Simulation summary

Calculations on Al4PAs3 in No. 38 (cell parameters taken from Ga4PAs3) with DFT-PBEsol yield a hole effective mass m_h* harmonically averaged over directions of 0.260 m₀.

Calculations on Ga3BP4 in I-42m with DFT (r2SCAN) yield a hole effective mass m_h* harmonically averaged over directions of 0.261 m₀.

Calculations on YZnAsO in No. 129 with DFT (LDA) yield a hole effective mass m_h* harmonically averaged over directions of 0.308 m₀.

Calculations on CO2 in No. 136 (under an applied pressure of 2 GPa) with PBEsol+D3(BJ) (remark: doubtful) yield a hole effective mass m_h* harmonically averaged over directions of 2.461 m₀.

With PBEsol+D3(BJ), we obtain for Be2SSe in No. 122 (biaxial ε_∥ = -3%, (100) plane) a hole effective mass m_h* harmonically averaged over directions of 0.398 m₀, a strain energy E_s of 14.74 meV/atom and a mean in-plane stress σ_∥ (positive = tensile) of -5.396 GPa.

Calculations on Rb2Ga2As2O in No. 12 with DFT (LDA) yield a hole effective mass m_h* harmonically averaged over directions of 0.426 m₀.

Calculations on SrAg2S2 in No. 141 (+1.5% uniaxial deformation along [100]) with LAK yield a hole effective mass m_h* harmonically averaged over directions of 0.584 m₀.

With DFT-PBEsol, we obtain for Ga5AlB2N8 in No. 156 (under an applied pressure of 3 GPa) a hole effective mass m_h* harmonically averaged over directions of 0.654 m₀.

With DFT (r2SCAN), we obtain for In2Ga3Al3P8 in No. 156 a hole effective mass m_h* harmonically averaged over directions of 0.354 m₀.

With DFT (r2SCAN), we obtain for Al4TeSe5 in No. 5 a hole effective mass m_h* harmonically averaged over directions of 1.092 m₀ and a 50th-percentile optical transition energy of 5.103 eV.

With PBEsol+SOC, we obtain for Y2PdZnO6 in No. 148 a hole effective mass m_h* harmonically averaged over directions of 1.649 m₀.

Calculations on NaLi2Rh3S6 in No. 148 (+0.8% uniaxial deformation along [0001]) with vdW-DF-cx yield a hole effective mass m_h* harmonically averaged over directions of 1.324 m₀.

Calculations on Rb3Na3Cd6AsP5 in No. 157 with DFT (r2SCAN) yield a hole effective mass m_h* harmonically averaged over directions of 0.135 m₀.

Calculations on LiAuH2S2 in No. 6 with DFT (r2SCAN) yield a hole effective mass m_h* harmonically averaged over directions of 0.459 m₀.

Calculations on Ca3In2O5Se in No. 123 with DFT (r2SCAN) yield a hole effective mass m_h* harmonically averaged over directions of 0.935 m₀.

Calculations on Sr2MgH6 in No. 164 (+2% uniaxial deformation along [11-20]) with DFT (r2SCAN) yield a hole effective mass m_h* harmonically averaged over directions of 0.544 m₀, a strain energy E_s of 1.190 meV/atom and a uniaxial normal stress (compression negative) of 1.724 GPa.

With DFT (r2SCAN), we obtain for LiNb13O33 in No. 12 (applied [100]–[010] shear of +0.75%) (remark: doubtful: the cells may differ in a second way, such as a distortion that only some of them made, so their differences needn't come from the stated change) a hole effective mass m_h* harmonically averaged over directions of 7.738 m₀ and a strain energy E_s of -0.002 meV/atom.

With rev-vdW-DF2, we obtain for orthorhombic HgO (-0.8% uniaxial deformation along [010]) a hole effective mass m_h* harmonically averaged over directions of 1.272 m₀, a 50th-percentile optical transition energy of 4.925 eV, a strain energy E_s of 0.231 meV/atom and a uniaxial normal stress (compression negative) of -0.343 GPa.

Calculations on a sheet of SnMgSSe with WC yield a hole effective mass m_h* harmonically averaged over directions of 1.508 m₀.

Calculations on C6H6Al2F2O4 in No. 2 with r2SCAN+D3(BJ) (remark: doubtful) yield a hole effective mass m_h* harmonically averaged over directions of 1.750 m₀.

Calculations on Li2HgSnS2Se2 in Fmm2 with DFT (LDA) yield a hole effective mass m_h* harmonically averaged over directions of 0.379 m₀, a G_VRH of 14.12 GPa, an aggregate Young's modulus Y (VRH) of 38.02 GPa, a Poisson's ratio (Hill) of 0.346 and a longitudinal wave speed c_L in a polycrystal of 3.474 km/s.

Calculations on CaCdPH in P63mc with TASK yield a hole effective mass m_h* harmonically averaged over directions of 0.717 m₀.

Calculations on BaAl2TiO6 in No. 123 (cell parameters taken from BaAl2HfO6) with DFT (r2SCAN) (remark: doubtful) yield a hole effective mass m_h* harmonically averaged over directions of 1.896 m₀.

With N12, we obtain for C6FI2N3O6 in No. 5 a hole effective mass m_h* harmonically averaged over directions of 4.258 m₀.